Task: estimate the DFT (r2SCAN) result for Cu2SiTe4Zn in I-4.
Answer: formation energy per atom -0.23 eV/atom

Task: estimate the DFT (r2SCAN) result for N15Ti16 in Im-3m (spin polarisation off).
Answer: formation energy per atom -1.91 eV/atom

Task: estimate the r²SCAN+rVV10 result for VCl3·6H2O in R-3c.
Answer: formation energy per atom -1.22 eV/atom

Task: estimate the DFT-LDA result for Ge7Ti4Zn in I-4m2.
Answer: formation energy per atom -0.51 eV/atom